Task: estimate the binary-encounter-Bethe (BEB) theory on Hartree-Fock orbitals with an ωB97M-V threshold result for gaseous CuCp(NH3) (name: ammine(cyclopentadienyl)copper) (remark: not checked against measurements; Hartree-Fock's electronic state may differ from DFT's).
Answer: total EI cross section (50 eV) 16.4 Å², total EI cross section (70 eV) 17.6 Å², total EI cross section (100 eV) 17.5 Å², total EI cross section (200 eV) 14.7 Å², total EI cross section (500 eV) 9.17 Å² and total EI cross section (1000 eV) 5.75 Å²

Task: estimate the binary-encounter-Bethe (BEB) theory on Hartree-Fock orbitals with an ωB97M-V threshold result for gaseous NbO(NH2) (name: amidooxoniobium) (remark: not checked against measurements; Hartree-Fock's electronic state may differ from DFT's).
Answer: total EI cross section (50 eV) 8.31 Å², total EI cross section (70 eV) 8.79 Å², total EI cross section (100 eV) 8.63 Å², total EI cross section (200 eV) 7.01 Å², total EI cross section (500 eV) 4.21 Å² and total EI cross section (1000 eV) 2.58 Å²

Task: estimate the binary-encounter-Bethe (BEB) theory on Hartree-Fock orbitals with an ωB97M-V threshold result for gaseous TiI (name: titanium monoiodide) (remark: not checked against measurements; Hartree-Fock's electronic state may differ from DFT's).
Answer: total EI cross section (50 eV) 10.2 Å², total EI cross section (70 eV) 9.90 Å², total EI cross section (100 eV) 9.01 Å², total EI cross section (200 eV) 6.62 Å², total EI cross section (500 eV) 3.71 Å² and total EI cross section (1000 eV) 2.21 Å²

Q: What does binary-encounter-Bethe (BEB) theory on Hartree-Fock orbitals with an ωB97M-V threshold give for gaseous Ru(MeCp)(NH2) (name: amido(methylcyclopentadienyl)ruthenium) (remark: not checked against measurements; Hartree-Fock's electronic state may differ from DFT's)?
A: The total EI cross section (50 eV) is 20.8 Å², the total EI cross section (70 eV) is 22.0 Å², the total EI cross section (100 eV) is 21.5 Å², the total EI cross section (200 eV) is 17.3 Å², the total EI cross section (500 eV) is 10.2 Å² and the total EI cross section (1000 eV) is 6.21 Å².

Q: What does binary-encounter-Bethe (BEB) theory on Hartree-Fock orbitals with an ωB97M-V threshold give for gaseous InH2(NiPr2) (name: (diisopropylamido)dihydridoindium) (remark: not checked against measurements)?
A: The total EI cross section (50 eV) is 21.5 Å², the total EI cross section (70 eV) is 22.9 Å², the total EI cross section (100 eV) is 22.4 Å², the total EI cross section (200 eV) is 18.0 Å², the total EI cross section (500 eV) is 10.7 Å² and the total EI cross section (1000 eV) is 6.52 Å².

Task: estimate the binary-encounter-Bethe (BEB) theory on Hartree-Fock orbitals with an ωB97M-V threshold result for gaseous Sb(NMe2) (name: (dimethylamido)antimony) (remark: not checked against measurements; a ground state's spin is unsure).
Answer: total EI cross section (50 eV) 12.3 Å², total EI cross section (70 eV) 12.5 Å², total EI cross section (100 eV) 11.9 Å², total EI cross section (200 eV) 9.08 Å², total EI cross section (500 eV) 5.18 Å² and total EI cross section (1000 eV) 3.10 Å²

Task: estimate the binary-encounter-Bethe (BEB) theory on Hartree-Fock orbitals with an ωB97M-V threshold result for gaseous HfCp2 (name: bis(cyclopentadienyl)hafnium) (remark: not checked against measurements; Hartree-Fock's electronic state may differ from DFT's; a ground state's spin is unsure).
Answer: total EI cross section (50 eV) 26.6 Å², total EI cross section (70 eV) 27.5 Å², total EI cross section (100 eV) 26.3 Å², total EI cross section (200 eV) 20.5 Å², total EI cross section (500 eV) 11.9 Å² and total EI cross section (1000 eV) 7.17 Å²

Task: estimate the binary-encounter-Bethe (BEB) theory on Hartree-Fock orbitals with an ωB97M-V threshold result for gaseous TiCp(NH2) (name: amido(cyclopentadienyl)titanium) (remark: not checked against measurements; Hartree-Fock's electronic state may differ from DFT's).
Answer: total EI cross section (50 eV) 16.5 Å², total EI cross section (70 eV) 17.4 Å², total EI cross section (100 eV) 17.0 Å², total EI cross section (200 eV) 13.6 Å², total EI cross section (500 eV) 8.02 Å² and total EI cross section (1000 eV) 4.88 Å²